crystal & case & functional & remark & result \\
\hline
amorphous Ga-Zn oxide (Ga:Zn = 5:1) & O atom (bonded to 2 Ga and 1 Zn; 2.91 Å from the defect) at interstitial H (charge -1; as a hydroxyl; nearest metals Zn at 2.2 Å, Ga at 2.6 Å, Ga at 2.7 Å, Ga at 2.8 Å and Ga at 2.9 Å) & HSE06 on r²SCAN geometries & such values missed their lab check; a learned potential made the glass; metals trap two of the electrons; includes a lasting rearrangement of the glass & ¹⁷O quadrupole coupling constant (C_Q) 5.51 MHz \\
amorphous oxide of In and Ga in the atomic ratio 1:1 & O atom (bonded to 1 In and 2 Ga; 3.60 Å from the defect) at interstitial H (charge -1; as H on metal; nearest metals In at 1.8 Å, Ga at 2.9 Å, Ga at 3.0 Å, Ga at 3.2 Å and Ga at 3.3 Å) & DFT-r2SCAN & such values missed their lab check; a learned potential made the glass; usually not the lowest form at this charge & ¹⁷O quadrupole coupling constant (C_Q) 5.51 MHz; electric field gradient asymmetry parameter 0.28 \\
amorphous oxide of Ga and Zn in the atomic ratio 1:5 & O atom (bonded to 1 Ga and 3 Zn; 3.64 Å from the defect) at interstitial H (charge +1; as a hydroxyl; nearest metals Zn at 2.5 Å, Zn at 2.5 Å, Zn at 2.6 Å, Zn at 2.8 Å and Zn at 2.9 Å) & DFT-r2SCAN & such values missed their lab check; a learned potential made the glass; includes a lasting rearrangement of the glass; the sign means little, as η is near 1 & ¹⁷O quadrupole coupling constant (C_Q) 3.35 MHz; electric field gradient asymmetry parameter 0.94 \\
a-InGaZnO (In:Ga:Zn = 1:1:2) & O atom (bonded to 2 In and 2 Ga; to 1 In and 2 Ga without the defect; 2.98 Å from the defect) at an O vacancy holding one H (charge +1; as H on metal; the missing O was bonded to 1 In and 2 Zn; nearest metals Zn at 1.9 Å, Zn at 1.9 Å, In at 2.8 Å, Ga at 3.2 Å and Ga at 3.4 Å) & LAK on r²SCAN geometries & such values missed their lab check; a learned potential made the glass & ¹⁷O quadrupole coupling constant (C_Q) -3.06 MHz \\
a-InGaZnO (In:Ga:Zn = 2:3:1) & O atom (bonded to 2 In and 1 Ga; 2.42 Å from the defect) at interstitial H (charge +1; as a hydroxyl; nearest metals Ga at 2.5 Å, In at 2.6 Å, In at 2.6 Å, In at 2.8 Å and Zn at 3.2 Å) & LAK on r²SCAN geometries & such values missed their lab check; a learned potential made the glass; includes a lasting rearrangement of the glass & ¹⁷O quadrupole coupling constant (C_Q) 4.19 MHz \\
amorphous oxide of In and Ga in the atomic ratio 1:5 & O atom (bonded to 3 Ga at 1.88 to 1.90 Å) (the higher in coupling of 2 such), no defects, quench #7 & LAK on r²SCAN geometries & such values missed their lab check; a learned potential made the glass & ¹⁷O quadrupole coupling constant (C_Q) 6.18 MHz \\
amorphous oxide of Ga and Zn in the atomic ratio 2:1 & O atom (bonded to 3 Ga; 2.88 Å from the defect) at interstitial H (charge -1; as H on metal; nearest metals Ga at 1.6 Å, Zn at 2.1 Å, Zn at 2.8 Å, Ga at 2.9 Å and Zn at 3.5 Å) & HSE06 on r²SCAN geometries & such values missed their lab check; a learned potential made the glass; usually not the lowest form at this charge; includes a lasting rearrangement of the glass & ¹⁷O quadrupole coupling constant (C_Q) 6.24 MHz \\
amorphous oxide of In and Ga in the atomic ratio 2:1 & O atom (bonded to 1 In and 2 Ga; 2.50 Å from the defect) at an O vacancy with one H 4.1 Å away (charge -1; as H on metal; the missing O was bonded to 1 In and 2 Ga; the metals nearest to the vacant site are In at 1.6 Å, In at 1.6 Å, In at 2.9 Å, In at 3.2 Å and Ga at 3.5 Å) & DFT-r2SCAN & such values missed their lab check; a learned potential made the glass; metals trap two of the electrons, and in HSE06 such forms are almost never as stable as charge +1 & ¹⁷O quadrupole coupling constant (C_Q) 5.99 MHz; electric field gradient asymmetry parameter 0.18 \\
amorphous oxide of In and Zn in the atomic ratio 1:3 & O atom (bonded to 2 In and 2 Zn; 3.19 Å from the defect) at two interstitial H from a split H2 (charge 0; as one H on metal and a hydroxyl; the metals nearest to either H are Zn at 1.6 Å, Zn at 2.3 Å, Zn at 2.4 Å, Zn at 2.4 Å and Zn at 2.6 Å) & LAK on r²SCAN geometries & such values missed their lab check; a learned potential made the glass & ¹⁷O quadrupole coupling constant (C_Q) 1.38 MHz \\
amorphous In-Ga oxide (In:Ga = 1:2) & O atom (bonded to 1 In and 3 Ga; 3.06 Å from the defect) at an O vacancy holding one H (charge +1; as H on metal; the missing O was bonded to 2 In and 1 Ga; nearest metals Ga at 1.7 Å, In at 2.1 Å, In at 2.3 Å, Ga at 3.4 Å and Ga at 3.5 Å) & DFT-r2SCAN & such values missed their lab check; a learned potential made the glass & ¹⁷O quadrupole coupling constant (C_Q) 2.98 MHz; electric field gradient asymmetry parameter 0.42 \\
amorphous oxide of In and Zn in the atomic ratio 5:1 & O atom (bonded to 4 In; 2.92 Å from the defect) at an O vacancy (charge +2; the missing O was bonded to 3 In; nearest metals In at 2.5 Å, In at 2.6 Å, In at 2.6 Å, In at 3.4 Å and In at 3.4 Å) & HSE06 on r²SCAN geometries & such values missed their lab check; a learned potential made the glass; the sign means little, as η is near 1 & ¹⁷O quadrupole coupling constant (C_Q) 3.90 MHz \\
amorphous oxide of In and Zn in the atomic ratio 2:1 & O atom (bonded to 3 In and 1 Zn; 3.50 Å from the defect) at an O vacancy holding one H (charge +1; as H on metal; the missing O was bonded to 4 In; nearest metals In at 2.1 Å, In at 2.2 Å, In at 2.4 Å, In at 2.8 Å and Zn at 3.7 Å) & DFT-r2SCAN & such values missed their lab check; a learned potential made the glass; the structure isn't a minimum in HSE06; the sign means little, as η is near 1 & ¹⁷O quadrupole coupling constant (C_Q) 1.78 MHz; electric field gradient asymmetry parameter 0.94 \\
a-InGaZnO (In:Ga:Zn = 1:3:6) & O atom (bonded to 1 Ga and 2 Zn; 2.55 Å from the defect) at an O vacancy holding two H (charge +2; as one H on metal and a hydroxyl; the missing O was bonded to 2 Ga and 1 Zn; nearest metals Ga at 1.8 Å, Ga at 1.9 Å, Zn at 2.6 Å, Zn at 3.2 Å and Ga at 3.4 Å) & HSE06 on r²SCAN geometries & such values missed their lab check; a learned potential made the glass & ¹⁷O quadrupole coupling constant (C_Q) 4.39 MHz \\
amorphous Ga$_2$O$_3$ & O atom (bonded to 4 Ga; to 3 Ga without the defect; 2.76 Å from the defect) at an O vacancy holding one H (charge -1; as H on metal; the missing O was bonded to 3 Ga; nearest metals Ga at 1.6 Å, Ga at 1.9 Å, Ga at 2.1 Å, Ga at 3.2 Å and Ga at 3.4 Å) & HSE06 on r²SCAN geometries & such values missed their lab check; a learned potential made the glass; metals trap two of the electrons & ¹⁷O quadrupole coupling constant (C_Q) 4.13 MHz \\
amorphous oxide of Ga and Zn in the atomic ratio 1:2 & O atom (bonded to 1 Ga and 3 Zn; 3.20 Å from the defect) at an O vacancy (charge +2; the missing O was bonded to 1 Ga and 3 Zn; nearest metals Zn at 2.1 Å, Zn at 2.3 Å, Zn at 2.5 Å, Ga at 3.1 Å and Zn at 3.3 Å) & HSE06 on r²SCAN geometries & such values missed their lab check; a learned potential made the glass; includes a lasting rearrangement of the glass & ¹⁷O quadrupole coupling constant (C_Q) 2.75 MHz \\
amorphous oxide of In and Zn in the atomic ratio 1:1 & O atom (bonded to 2 In and 2 Zn; 2.97 Å from the defect) at an O vacancy (charge 0; the missing O was bonded to 1 In and 2 Zn; nearest metals In at 1.2 Å, Zn at 1.8 Å, Zn at 1.8 Å, In at 3.4 Å and Zn at 3.5 Å) & LAK on r²SCAN geometries & such values missed their lab check; a learned potential made the glass; the sign means little, as η is near 1 & ¹⁷O quadrupole coupling constant (C_Q) -1.89 MHz \\